Within harmonic transition-state theory on r2SCAN+rVV10//rev-vdW-DF2, the reaction Rh(hfac)(CO)2* → Rh(CF3C(O)CC(CF3)O)(CO)2* + H* on Rh(211) precovered with 1.1 hfac per nm² (1.78 nm² cell, hfac: hexafluoroacetylacetonate) (remark: the same calculation in rev-vdW-DF2 missed its lab check on clean surfaces' barriers; a lower path, on which other bonds change too, may exist; the slab's lower magnetic state isn't used; may be too fast, as any rise to the separated fragments isn't counted) is found to have a base-10 logarithm of the forward reaction rate constant in s⁻¹ at 200 °C of -4.2, a base-10 logarithm of the forward reaction rate constant in s⁻¹ at 300 °C of -1.0, a base-10 logarithm of the forward reaction rate constant in s⁻¹ at 400 °C of 1.2 and a log10 of the reactive sticking probability at 300 °C, assuming no blocking by the layer of 0.0.

Within harmonic transition-state theory on optB88-vdW//rev-vdW-DF2, the reaction Ir(CH2CHCH2)(CO)3* → Ir(CH2CHCH)(CO)3* + H* on Ir(211) precovered with 7.7 CO per nm² (1.82 nm² cell) (remark: the same calculation in rev-vdW-DF2 missed its lab check on clean surfaces' barriers; an adsorbed state may be short-lived; it may split as it lands; only an estimate, as no saddle converged; may be too fast, as any rise to the separated fragments isn't counted) is found to have a base-10 logarithm of the forward reaction rate constant in s⁻¹ at 200 °C of 3.2, a base-10 logarithm of the forward reaction rate constant in s⁻¹ at 300 °C of 5.1 and a base-10 logarithm of the forward reaction rate constant in s⁻¹ at 400 °C of 6.4.

Within harmonic transition-state theory on optB88-vdW//rev-vdW-DF2, the reaction HCOOH* → COOH* + H* on Mo(110) precovered with 1.7 C6H6 per nm² (1.75 nm² cell) (remark: the same calculation in rev-vdW-DF2 missed its lab check on clean surfaces' barriers; the barrier may be too high, as the path starts above the reactants' lowest state) is found to have a base-10 logarithm of the forward reaction rate constant in s⁻¹ at 200 °C of 10.3, a base-10 logarithm of the forward reaction rate constant in s⁻¹ at 300 °C of 10.9, a base-10 logarithm of the forward reaction rate constant in s⁻¹ at 400 °C of 11.3 and a log₁₀(k_−1/s⁻¹), reverse step, per site with θ = 1 for each reacting adsorbate, T = 300 °C of 5.4.

Within harmonic transition-state theory on r2SCAN+rVV10//rev-vdW-DF2, the reaction O2* → 2 O* on Ru(10-15) precovered with 2.2 tmm per nm² (1.35 nm² cell, tmm: trimethylenemethane) (remark: the same calculation in rev-vdW-DF2 missed its lab check on clean surfaces' barriers; the layer rearranges into a lower form than its reference; an adsorbed state may be short-lived; it may split as it lands; counts from the reactant's rearranged layer; the search may have missed a lower arrangement of the layer; no saddle was found on the path) is found to have a base-10 logarithm of the forward reaction rate constant in s⁻¹ at 200 °C of 13.0, a base-10 logarithm of the forward reaction rate constant in s⁻¹ at 300 °C of 13.1 and a base-10 logarithm of the forward reaction rate constant in s⁻¹ at 400 °C of 13.1.